Computed values

With DFT-HSE06, we obtain for Li3Mg in No. 225 (lattice fixed to that of Li3Tl) a calculated band gap of 0.00 eV.

Calculations on I in I4/mmm with HSE06+D3(BJ) yield a calculated band gap of 0.00 eV. Measurements on I2 (orthorhombic) find a band gap of 1.3 eV (approximate value).